FeZrTaO6 (space group P42nm) | r2SCAN+U | oxygen 2p occupation number per atom: 5.0 | occupied O 2p band centre relative to the VBM: -2.55 eV
Ag2ZnGa3 (space group Pmm2, No. 25) | r²SCAN | silver 4d occupation number per atom: 9.8 | E_F-referenced center of mass of the occupied Ag 4d partial DOS: -5.31 eV | zinc 3d occupation number per atom: 10 | E_F-referenced center of mass of the occupied Zn 3d partial DOS: -8.00 eV | gallium 4s occupation number per atom: 1.3 | E_F-referenced center of mass of the occupied Ga 4s partial DOS: -6.04 eV
GaSnF4 (space group C2/m, No. 12) | r²SCAN | atomic volume: 15.9 Å³ per atom
CsRbAl2I8 (space group R-3, No. 148) | r2SCAN+rVV10 | magnitude of C_Q(Rb): 0.359 MHz | highest ν_NQR(Rb): 0.180 MHz | principal EFG component V_zz at the Al site: -0.35 ×10²¹ V/m² | quadrupole asymmetry parameter for aluminum: 0.00 | magnitude of C_Q(Al): 1.22 MHz | highest ν_NQR(Al): 0.367 MHz
SrLa5 (space group P4/mmm, No. 123) | r²SCAN | D(E_F): 0.79 per eV per atom
Tl7SbH12 (space group Pm, No. 6) | r²SCAN | thallium 6s occupation number per atom: 1.6 | E_F-referenced center of mass of the occupied Tl 6s partial DOS: -5.83 eV | thallium 6p occupation number per atom: 1.4 | E_F-referenced center of mass of the occupied Tl 6p partial DOS: -3.08 eV | antimony 5s occupation number per atom: 1.6 | E_F-referenced center of mass of the occupied Sb 5s partial DOS: -8.65 eV
CoAl2 (space group P-62m) | r²SCAN | real dielectric function ε_1(633 nm): 4.8 | absorptive part ε_2 of the complex permittivity for 633 nm light: 16
ZnAl2Cl8 (space group C2/m, No. 12) | HSE | theoretical min. direct gap: 5.82 eV | theoretical band-gap energy (incl. SOC): 5.82 eV